compound, system, functional, Si–C(leaving group) distance [angstrom], imaginary frequency magnitude [1/cm]
the first transition state in the aqueous cleavage of the Si-C bond of Si(OH)3-CH3 (a cluster model of a low-k organosilicate) by acid hydrolysis with H3O⁺, "6 further explicit waters, etchant at 1 mol/L, dissociative path; at this point: Si-C breaks and H transfer", B3LYP-D4/C-PCM, 2.006, 607